## an O vacancy near the interface of amorphous SiO2 on amorphous InGaZnO4 (model 2), 5.5 Å into the amorphous InGaZnO4 from interface 2, at a site bonded to 3 Ga + 1 In
hybrid DFT (HSE06) results
remark: one site in one model; shallow levels aren't counted; a lower structure may be missing
charge state stable throughout the band gap of amorphous InGaZnO4: 2 e

## Si_Ga + H near the interface of amorphous HfO2 on amorphous InGaZnO4, at a depth of 2.8 Å in amorphous InGaZnO4 from interface 1
hybrid DFT (HSE06) results
remark: one site in one model; shallow levels aren't counted; includes a wider rearrangement of the stack
charge state stable throughout the band gap of amorphous InGaZnO4: 2 e